First-principles data

Crystal; Symmetry; System; experimental value; Functional; Remark; Effective mass of electrons [m_e]
CsGeFI2; Pm; -; -; vdW-DF-cx; doubtful; 0.21
YScGa2O6; R3; -; -; mBJ; -; 0.58
NaInTe2; I4/mcm; -; -; PBEsol; -; 0.23
K6IrCrF12; R-3m; -; -; LDA; -; 2.62
beta-silicon nitride; -; -; Si3N4 (amorphous): electron mass = 0.5 m_e (film, approximate value); optB88-vdW; -; 0.50
Sc3In2GaN6; C2/m; -; -; LDA; -; 0.23
ScPb2SbO6; P4/mmm; -3% [110] uniaxial strain; -; PBEsol; -; 0.27
CdSnZn2O4; Imm2; -; -; PBEsol; -; 0.60
Y2WO6 (yttrium oxytungstate); Cmce; lattice parameters set to Bi2WO6 values; -; r2SCAN; doubtful; 0.45
Cd2SnSiO6; R3; -3.6% biaxial strain in (10-10), no Poisson relaxation; -; AM05; -; 0.24
WMo3SSe7; -; sheet, -1% biaxial strain in its plane; -; LAK; -; 0.51
Al2AsSb; R3m; -; -; PBEsol; -; 0.10